Calculated properties

Task: estimate the r²SCAN+rVV10 result for rhombohedral ZnGeO₃(0001) covered by tetragonal Hf₃Te₂(001) (remark: this method failed a lab check: work of separation).
Answer: work of separation 0.51 J/m²

Task: estimate the r²SCAN+rVV10 result for Pnma CaTiO3(010) on P63mc ZnO(11-20).
Answer: work of separation 2.29 J/m², shortest distance across 1.94 Å and interface dipole 0.09 eV

Task: estimate the r²SCAN+rVV10 result for rhombohedral Bi₂Se₃(0001) covered by tetragonal TaO₂(110) (remark: this method failed a lab check: work of separation).
Answer: work of separation 0.79 J/m²

Q: What does r²SCAN+rVV10 give for Cr(110) on HfO2(100) (polar orthorhombic hafnia structure) (remark: this method failed a lab check: a work of adhesion's change between two substrates)?
A: The work of separation is 2.25 J/m², the work of adhesion (at most twice the metal's surface energy) is 2.25 J/m² and the contact angle is 106 degrees.

Q: What does r²SCAN+rVV10 give for Rh(001)/Sr-terminated orthorhombic perovskite-type SrHfO₃(101) (remark: this method failed a lab check: a work of adhesion's change between two substrates)?
A: The work of separation is 1.43 J/m², the work of adhesion (at most twice the metal's surface energy) is 1.43 J/m² and the contact angle is 122 degrees.

Q: What does r²SCAN+rVV10 give for hexagonal MoSe₂(0001) covered by rhombohedral BaSiF₆(112̄0)?
A: The work of separation is 0.26 J/m², the shortest distance across is 3.05 Å and the interface dipole is 0.22 eV.

Q: What does r²SCAN+rVV10 give for tetragonal CuInSe₂(101) covered by monoclinic Nb₂O₅(100)?
A: The work of separation is 0.36 J/m², the shortest distance across is 2.21 Å and the interface dipole is 0.01 eV.

Task: estimate the r²SCAN+rVV10 result for rhombohedral CdCN₂(011̄2) covered by orthorhombic Nb₃B₄(011) (remark: this method failed a lab check: work of separation).
Answer: work of separation 2.65 J/m²

Q: What does r²SCAN+rVV10 give for anti-bixbyite Mg₃P₂(110) covered by 4H-CdBr₂(0001) [4H polytype]?
A: The work of separation is 0.20 J/m², the shortest distance across is 3.02 Å and the interface dipole is -0.36 eV.

Q: What does r²SCAN+rVV10 give for orthorhombic TiP₂S₆(100) covered by tetragonal WO₃(001)?
A: The work of separation is 0.23 J/m², the shortest distance across is 1.61 Å and the interface dipole is 0.53 eV.

Q: What does r²SCAN+rVV10 give for orthorhombic Ca₂SiO₄(010) covered by columbite MgNb₂O₆(100)?
A: The work of separation is 1.89 J/m², the shortest distance across is 1.88 Å and the interface dipole is 0.07 eV.

Task: estimate the r²SCAN+rVV10 result for tetragonal AlInAs₂(001) [zincblende (100)] covered by orthorhombic CrB(010) (remark: this method failed a lab check: work of separation).
Answer: work of separation 2.21 J/m²

Task: estimate the r²SCAN+rVV10 result for Cmc21 HfGeTe4(010) on Im-3 IrP3(110).
Answer: work of separation 0.75 J/m², shortest distance across 2.59 Å and interface dipole 0.22 eV

Q: What does r²SCAN+rVV10 give for cubic Ta₃Al₂C(100) covered by tetragonal Mn₂Au(001)?
A: The work of separation is 4.37 J/m², the shortest distance across is 1.93 Å and the contact potential is -0.51 eV.

Q: What does r²SCAN+rVV10 give for cubic MgS(100) covered by trigonal Ta₂C(0001) (remark: this method failed a lab check: work of separation)?
A: The work of separation is 1.62 J/m².

Task: estimate the r²SCAN+rVV10 result for orthorhombic Sb₂S₃(100) covered by orthorhombic Cs₂Se₃(010).
Answer: work of separation 0.29 J/m², shortest distance across 2.87 Å and interface dipole -1.46 eV